Calculated properties

clean Ta(110), Cl atom (in Cl3Ta; bonded to Ta) of reacted TaCl5 (split into Cl3Ta (on Ta) and 2 × Cl (on Ta)), areal coverage of 0.81 per square nanometer by r2SCAN+rVV10 (remark: other products may be lower) => d(Cl–Ta) 2.30 angstrom, height z (z = 0 at the top heavy atom of the adsorbate-free surface) 3.8 angstrom